First-principles data

free-standing Hf₀.₅Zr₀.₅O₂ slab (parent phase: tetragonal P42/nmc, orientation: (101), cation layers: 5), indexed on a 3.6 × 3.6 × 5.2 Å cell, Hf and Zr in alternate planes, at +3% biaxial strain, bare
functional: r2SCAN+rVV10
remark: not checked against measurements; it may have no barrier to the lower form; only metastable; the k-mesh can miss a band edge
electron affinity (from the bulk band edge, polarization's positive face): 2.62 eV
electron affinity (from the bulk band edge, polarization's negative face): 2.73 eV

a free-standing (112) film of 8 cation layers cut from tetragonal (P42/nmc) HfO2, indexed on a 3.6 × 3.6 × 5.2 Å cell, bare
functional: one-shot HSE06 on r2SCAN+rVV10 orbitals and geometries
remark: not checked against measurements; it may have no barrier to the lower form; only metastable; the k-mesh can miss a band edge
electron affinity (from the bulk band edge, face with the higher vacuum level): 0.64 eV
electron affinity (from the bulk band edge, face with the lower vacuum level): 0.61 eV

slab model of the monoclinic ZrO₂ (-111) surface (P21/c, free-standing, 8 cation layers), in-plane lattice relaxed, with areas as cut, bare
functional: one-shot HSE06 on r2SCAN+rVV10 orbitals and geometries
remark: not checked against measurements; the k-mesh can miss a band edge
electron affinity (from the bulk band edge, mean of both faces): 2.58 eV